Computed values

Task: estimate the r2SCAN+rVV10 result for a Cl atom (bonded to 3 Mo of the surface) of the adsorbed product of the step HfCl4 → HfCl3* + Cl* on clean (110) surface of molybdenum (coverage 0.89 per nm²) (remark: the product may have lower forms).
Answer: length of the shortest bond from chlorine to surface molybdenum 2.51 Å, max. Cl-Mo bond length (adsorbate-substrate) 2.56 Å and height relative to the topmost heavy atom of the surface before adsorption 1.9 Å